PtNi3Zn4 in Pmmm, No. 47 by TM => density of states within about 0.4 eV of the Fermi level 0.345 states/eV per atom
Mg2GaGe in P2_1/m, No. 11, (010) facet, 7.9 Å film by AM05 => density of states within about 0.2 eV of the Fermi level 0.420 states/eV per atom